First-principles data

| crystal | symmetry | case | method | result |
|---|---|---|---|---|
| Ba₃Ni₂SeO₉ | P3m1, no. 156 | - | r²SCAN+U | max. atomic moment 1.63 μ_B; spontaneous magnetization 0.00 T; energy change from FM to the most stable non-FM ordering -7 meV per magnetic atom |
| GaZrSbSe₅ | C2/m, no. 12 | treated as non-magnetic | r²SCAN+rVV10 | formation energy -0.77 eV per atom |
| Tc₃CN(0001) slab | P6₃mc, no. 186 | - | r2SCAN | surface energy σ 1.46 J m-2 |
| Ca3AsP | R3c | - | HSE06 | calculated smallest valence-to-conduction band separation at the same k-point 2.02 eV |